DFT results

Ba6SrMg2Ca3 in Imm2 by DFT-r2SCAN → longitudinal speed of sound in a polycrystal 2.655 km/s, transverse speed of sound in a polycrystal 1.549 km/s, elastic Debye temperature 140.8 K
Ni5Al in Cmmm, No. 65, uniaxial strain ε = -4.5% along [001] by DFT-HSE06 (remark: doubtful; without LO-TO splitting) → top optical phonon 371 cm-1
MgN6 in Fddd by DFT-r2SCAN (remark: doubtful: two programs disagree under PBEsol) → volume 17 Å³/atom
Ru4NiPdAl4 in Amm2, No. 38, uniaxial strain ε = -0.5% along [001] by rev-vdW-DF2 → calculated band gap 0.0 eV
Lu4Pd3PtP4 in Fmm2, No. 42 by SevenNet-0 (machine-learned potential) → energy of formation -1.2 eV/atom
LaHf2Hg3In6 in C2/m by DFT-PBEsol → bulk modulus 79 GPa
LaNi2P2 in I4/mmm, No. 139, pressurized to 2.5 GPa by optB88-vdW → density of states within about 0.2 eV of the Fermi level 0.396 states/eV per atom
InAuSb2 in P-4m2, No. 115, cell parameters taken from InGaSb2 by DFT-PBEsol → lowest optical phonon at the zone centre (negative if imaginary) 18.10 cm⁻¹
CaSc2O4 in Cmcm, No. 63 by evGW0@PBEsol → calculated smallest direct gap 5.510 eV
TiNb2 in P6_3/mmc, No. 194 by DFT-r2SCAN → density 7.252 g/cm³, mean distance to the nearest neighbour 2.677 Å, lattice constant a 4.805 Å, lattice constant c 5.353 Å, mean distance from Ti to its 11 nearest neighbours 2.923 Å, mean distance from Nb to its 11 nearest neighbours 2.965 Å
Ta3NbHf2C6 in P3m1, No. 156 by DFT (LDA) → density of states within about 0.4 eV of the Fermi level 0.291 states/eV per atom
Cs2GeCl5Br in I4mm, No. 107 by DFT-PBEsol → volume 30 Å³/atom